Computed values

a missing Si atom near the SiO₂/4H-SiC(112̄0) interface (6.8 Å into the 4H-SiC from interface 1, at a site bonded to 4 C, Fermi level at the VBM of 4H-SiC, against Si) was studied in HISS (remark: one site in one model; the defect moves or rebonds away from this site; not checked against measurements), where its formation energy (charge +2) equals 4.05 eV, its formation energy (charge +1) equals 5.42 eV and its formation energy (charge 0) equals 7.83 eV. Within rev-vdW-DF2, NH2 adsorbed on Mo(110) precovered with 1.8 CH2CHCHCH2 per nm² (1.12 nm² cell) (remark: this method missed its lab check on clean surfaces; the layer has a lower arrangement that the search missed) is found to have a formation energy (against NH3(g) and H2(g)) of -1.29 eV and a change in adsorption energy from the clean surface (positive if weaker) of -0.04 eV. Within rev-vdW-DF2, the Al(CH₃)₂/RhAl(110) adsorption system (Al/Rh-terminated, precovered with 15.8 Rh atoms nm⁻²) (1.01 nm² cell) (remark: this method missed its lab check on clean surfaces; an adsorbed state may be short-lived) is found to have a formation energy (against Al(s), CH4(g) and H2(g)) of -0.67 eV and a change in adsorption energy from the clean surface (positive if weaker) of -0.54 eV. Within r²SCAN+rVV10//rev-vdW-DF2, HfHNF(ads) on HfN(100) with Hf/N termination (remark: the same calculation in rev-vdW-DF2 missed its lab check) is found to have a formation energy (against Hf(s), HF(g), NH3(g) and H2(g)) of -3.87 eV. Within HSE06 (relaxed in HSE06), amorphous gallium zinc oxide (1:1 Ga:Zn) with one O replaced by F (at an O site originally bonded to Ga at 1.92 Å, Ga at 1.96 Å, Zn at 2.00 Å, Zn at 2.21 Å, Fermi level at the conduction band minimum, against ½F2 and ½O2) (remark: a learned potential made the glass; not checked against measurements; one site in one model) is found to have a formation energy (charge -1) of 0.37 eV. Within r2SCAN meta-GGA, substitutional nitrogen (N_O) near the interface in an amorphous HfO₂-on-In₃GaZn₂O₈ stack, both layers amorphous (2.6 Å into the amorphous In3GaZn2O8 from interface 1, at a site bonded to 3 In + 1 Zn, Fermi level at the VBM of amorphous In3GaZn2O8, against N2 molecules and O2 molecules) (remark: one site in one model; includes a wider rearrangement of the stack; not converged with the cell's size; its depth differs with its charge; not checked against measurements) is found to have a formation energy (charge +5) of 0.66 eV, a formation energy (charge +4) of 1.26 eV and a formation energy (charge +3) of 2.38 eV. Within HISS, a Ge vacancy near the interface of GeO2 on Ge(001) (3.5 Å into the Ge from interface 1, at a site bonded to 4 Ge, Fermi level at the VBM of Ge, against Ge) (remark: one site in one model; not converged with the cell's size; not checked against measurements) is found to have a formation energy (charge +1) of 4.05 eV and a formation energy (charge -2) of 4.49 eV. interstitial O in the near-interface region of the Al₂O₃/Ga-terminated GaAs(001) system (6.2 Å into the amorphous Al2O3 from interface 1, the upper cation-terminated (001) face of GaAs against Al2O3, bonded to 1 Al + 1 O at charge 0, bonded to 3 Al at charge -2, Fermi level at the VBM of GaAs, against O2 molecules) was studied in HSE06 hybrid DFT (remark: one site in one model; the defect moves or rebonds away from this site; not converged with the cell's size; its depth differs with its charge; not checked against measurements), where its formation energy (charge -2) equals -0.06 eV. Within r2SCAN meta-GGA, an O vacancy near the interface of Al2O3 on As-terminated In0.5Ga0.5As(001) (1.3 Å into the amorphous Al2O3 from interface 2, the lower As-terminated (001) face of In0.5Ga0.5As against Al2O3, at a site bonded to 3 Al, Fermi level at the VBM of In0.5Ga0.5As, against O2 molecules) (remark: one site in one model; includes a wider rearrangement of the stack; not converged with the cell's size; not checked against measurements) is found to have a formation energy (charge 0) of 5.58 eV. interstitial H near the interface of amorphous La2O3 on amorphous HfO2 (5.2 Å into the amorphous HfO2 from interface 1, bonded to 1 O at charge +1, bonded to 3 Hf at charge -1, Fermi level at the VBM of amorphous La2O3, against H2 molecules) was studied in HISS (remark: one site in one model; the H stays a proton, with its electrons on the stack's own atoms; not checked against measurements), where its formation energy (charge 0) equals 2.68 eV. Within r²SCAN+rVV10//rev-vdW-DF2, CFCCHC(CF₂)O adsorbate on Al/Cu-terminated θ-phase CuAl₂(101) (remark: the same calculation in rev-vdW-DF2 missed its lab check; the surface itself rearranges) is found to have a formation energy (against H2O(g), CH4(g), HF(g) and H2(g)) of 9.16 eV. Within DD-PBE0, an interstitial O₂ molecule in a-InGaZnO of composition In:Ga:Zn = 3:1:1 (mean over sites beside voids, Fermi level at the conduction band minimum, against O2 gas) (remark: a learned potential made the glass; not checked against measurements, and a related check on crystals missed; without dispersion) is found to have a formation energy (charge -2) of -0.16 eV.